{"compound": "cubic Sr3Co4Si4", "space_group": "I-43m, cubic", "method": "r²SCAN with spin–orbit coupling", "Co orbital magnetic moment (spin quantization axis along a) [Bohr magnetons]": 0.031}
{"compound": "hexagonal YIr3Cu2", "space_group": "P6/mmm, hexagonal", "system": "193Ir Mössbauer spectroscopy", "method": "r²SCAN", "δIS (Ir, rel. to Ir metal) [mm/s]": 0.93}
{"compound": "Ru2TiIn", "space_group": "P4/mmm", "method": "r²SCAN", "ωp [eV]": 4.29, "root-mean-square Fermi velocity [×10⁵ m/s]": 3.65, "interconnect figure of merit ρλ [×10⁻¹⁶ Ω m²]": 12.1, "ωp,min [eV]": 2.69, "maximum plasma energy ħω_p [eV]": 4.90, "product of bulk resistivity and mean free path (ρ0λ) along the optimal axis [×10⁻¹⁶ Ω m²]": 9.85}
{"compound": "hexagonal Hf4GeC2S", "space_group": "P-6m2, hexagonal", "method": "r²SCAN", "E_f [eV atom⁻¹]": -1.18}